Computed values

With HISS, we obtain for an O vacancy close to the interface between SiO₂ and 4H-SiC(112̄0) (z = 4.7 Å into a-SiO₂ (z = 0 at interface 2), bonding neighbors: 2 Si) (remark: one site in one model; a metastable level in HSE06; not converged with the cell's size; the same calculation in HSE06 missed its lab check) an ε(+2/+1) − E_VBM, 4H-SiC of 2.08 eV.